Calculations on CH-precovered Ru(0001) (7.9 CH per nm²) with adsorbed CNC(CH2)NC (slab cell with a surface area of 1.02 nm²) with rev-vdW-DF2 (remark: the layer rearranges into a lower form than its reference; the layer has a lower arrangement that the search missed) yield an adsorbate net charge from Bader charge analysis of -1.21 e, a ΔWF on adsorption of 0.01 eV and a highest harmonic vibrational frequency of the adsorbate of 3104 cm⁻¹.

Calculations on NH$_2$ on the (110) surface of molybdenum precovered with 2.7 N(CH$_3$)$_2$ species per nm² (1.12 nm² cell) with rev-vdW-DF2 yield an adsorbate net charge from Bader charge analysis of -0.54 e, a ΔWF on adsorption of -0.19 eV and a highest harmonic vibrational frequency of the adsorbate of 3394 cm⁻¹.